Simulation summary

r2SCAN meta-GGA gives Ba2Pd6SiB (R-3m) an ε2^inter(0.5 eV) of 79, an ε2^inter(0.75 eV) of 39, an ε2^inter(1 eV) of 23, an ε2^inter(1.25 eV) of 12, an ε2^inter(1.5 eV) of 11 and an ε2^inter(2 eV) of 18.